Calculated properties

[r2SCAN+rVV10] K2PbSnSb2 (space group P3m1): 5s-projected electron count per Sn site in the occupied bands = 1.8, VBM-referenced center of mass of the occupied Sn 5s partial DOS = -6.92 eV, 5p-projected electron count per Sn site in the occupied bands = 2.4, VBM-referenced center of mass of the occupied Sn 5p partial DOS = -2.85 eV, 5s-projected electron count per Sb site in the occupied bands = 1.7, VBM-referenced center of mass of the occupied Sb 5s partial DOS = -9.19 eV
[r2SCAN+U] bismuth nickelate (space group R3): 2p-projected electron count per O site in the occupied bands = 5.0, VBM-referenced center of mass of the occupied O 2p partial DOS = -3.32 eV